DFT results

Na2Ga2O2SSe [Pm, no. 6] | hybrid DFT (HSE06) | unit-cell parameter a 5.659 Å | b-axis lattice constant 3.748 Å | c-axis lattice parameter 7.295 Å
In4AlP2Sb3 [Cm, no. 8] | SevenNet-l3i5 (machine-learned potential) | Hill-averaged shear modulus GH 20.53 GPa | E_VRH 53.69 GPa | Poisson's ratio (Voigt–Reuss–Hill average) 0.308 | empirically estimated Vickers hardness 3.100 GPa | longitudinal sound velocity vl (polycrystalline) 3.874 km s⁻¹ | transverse wave speed cT in a polycrystalline solid 2.042 km s⁻¹
Nb5Cr [Cmmm, no. 65] | hybrid DFT (HSE06) | D(E) averaged from about 0.4 eV below to about 0.4 eV above EF 0.955 states/eV per atom
MnRuNiGa [F-43m] | DFT (PBEsol) | atomic volume 12.5 A^3/atom
FeB-type titanium monosilicide [Pnma, no. 62], Mg at the Si position (Mg_Si), x_Mg = 25% | r2SCAN+D3(BJ)-ATM | D(E) averaged from about 0.4 eV below to about 0.4 eV above EF 0.627 states/eV per atom
Ti5Ru4Al [P4/mmm, no. 123], (110) surface plane, thickness t = 8.7 Å | HISS | calculated Eg 0.00 eV
Mg2Y6C [C2/m, no. 12], (001) surface plane, thickness t = 17.1 Å | DFT (PBEsol) | D(E) averaged from about 0.2 eV below to about 0.2 eV above EF 1.379 states/eV per atom
RuPt [R-3m, no. 166], (10-11) surface plane, thickness t = 4.7 Å | r2SCAN+SOC | D(E) averaged from about 0.2 eV below to about 0.2 eV above EF 1.196 states/eV per atom
Ba2VO4 [P2_1/c, no. 14], P at the O position (P_O) (site 3 of 4), substituted fraction x = 1/16 | hybrid DFT (HSE06) | calculated gap between the highest occupied and lowest unoccupied levels 2.057 eV | total spin magnetic moment of the cell 3 Bohr magnetons | max. atomic spin moment ms 0.773 Bohr magnetons
Ni5As [C2/m, no. 12] | DFT (r2SCAN) | formation enthalpy -0.06 eV atom⁻¹
PtPd9Sn2 [P4/mmm, no. 123], Sb at the Sn position (Sb_Sn), substituted fraction x = 1/8 | DFT (r2SCAN) | unit-cell parameter a 3.999 Å | c-axis lattice parameter 11.76 Å | mean distance between the dopant and its 12 nearest neighbours 2.817 Å | ΔV/V (per-atom volumes) 0.098 %
NiAg8 [I4/mmm, no. 139], Au at the Ag position (Au_Ag) (next to 10 Ag and 2 Ni), substituted fraction x = 1/24 | DFT (r2SCAN) | unit-cell parameter a 8.611 Å | c-axis lattice parameter 4.006 Å | mean distance between the dopant and its 12 nearest neighbours 2.854 Å | ΔV/V (per-atom volumes) 0.058 %
HfZrSbAs [P-3m1], (11-20) surface, 3.9 Å film | hybrid DFT (HSE06) (remark: doubtful: it includes the strain energy of another functional's geometry) | surface formation energy 1.04 J/m²
Mg2HgZn5S8 [P3m1, no. 156], P at the S position (P_S) (site 3 of 8), substituted fraction x = 1/24 | PBEsol+D3 (remark: doubtful) | total spin magnetic moment of the cell 0.221 Bohr magnetons | max. atomic spin moment ms 0.087 Bohr magnetons
wurtzite-stannite Cu2CdSiS4, Mn at the Si position (Mn_Si), substituted fraction x = 1/4 | optPBE-vdW | total spin magnetic moment of the cell 2.999 Bohr magnetons | max. atomic spin moment ms 3.283 Bohr magnetons
Ag8In [I4/mmm, no. 139], (100) surface plane, thickness t = 13.0 Å | HSEsol | calculated Eg 0.00 eV
zirconium [Fm-3m, no. 225], substitutional Ti (Ti_Zr), substituted fraction x = 1/27 | hybrid DFT (HSE06) | D(E) averaged from about 0.4 eV below to about 0.4 eV above EF 1.180 states/eV per atom
AgCuAl2Se4 [I-42m], (100) surface, 11.2 Å film | MS0 | calculated Eg 0.89 eV
Ba2YAg3Bi4 [P-4m2], neutral Y-on-Ba antisite, 30-atom cell | DFT (r2SCAN) | avg. 1NN radial relaxation around the defect (+ outward, − inward) -0.026 Å | maximum host-atom displacement 0.129 Å
strontium carbonate [P2_1/m, no. 11], (010) surface plane, thickness t = 5.1 Å | DFT (r2SCAN) | electron affinity χ 1.76 eV
BeCd2ZnS4 [R3m, no. 160], (11-20) surface plane, thickness t = 7.7 Å | vdW-DF2 (remark: doubtful: it includes the strain energy of another functional's geometry) | surface formation energy 0.24 J/m²
Hg2Zn4S3Se3 [P1, no. 1], neutral Hg vacancy (V_Hg) (next to 4 S), 24-atom supercell, referenced to the pure elements | DFT (r2SCAN) | E_form 2.72 eV
Ir2NiO6 [P4_2/mnm, no. 136] | PBEsol+DMFT | maximum dynamically screened moment of a d shell in the paramagnetic state 1.108 Bohr magnetons | largest instantaneous d-electron local moment 1.536 Bohr magnetons | quasiparticle mass enhancement factor m*/mb 2.144
CdHg2Se2Te [Cm, no. 8], Br at the Te position (Br_Te), substituted fraction x = 1/6 | r2SCAN+D3(BJ) (remark: doubtful) | ΔE_sub -0.32 eV